Calculated properties

Crystal; Symmetry; System; Method; Remark; Result
RuAgYbSi₂; F222, no. 22; -; r2SCAN-L; -; "electronic density of states near the Fermi level (within about 0.4 eV) 0.564 states/eV per atom; excess enthalpy over a mechanical mixture of I4/mmm YbRu₂Si₂ and I4/mmm YbAg₂Si₂ 131.9 meV per atom"
Ir₅Fe; Cmmm, no. 65; -; DFT-PBEsol; -; mean atomic volume 13.6 A^3/atom
V5Fe; Cmmm; -; DFT-HSE06; -; electronic density of states near the Fermi level (within about 0.2 eV) 0.650 states/eV per atom
CaCs₂ClI₃; Immm, no. 71; -; DFT-PBEsol; -; formation energy per atom -1.91 eV/atom
Rb₂SCl₆; Fm3̄m, no. 225; -; DFT-PBEsol; -; static relative permittivity 8.4
ScO; P63/mmc; -; optB86b-vdW; -; mean atomic volume 11.1 A^3/atom
Mg3Cd3Se2Te4; P3m1; +1% biaxial strain in the (0001) plane, other dimensions held; DFT-PBEsol; doubtful; "average electronic part of the relative permittivity 6.804; n_avg (long-wavelength limit, mean over directions) 2.608"
Sn₂TiSSe₅; P3m1, no. 156; -; r2SCAN+rVV10; -; mean atomic volume 24.5 A^3/atom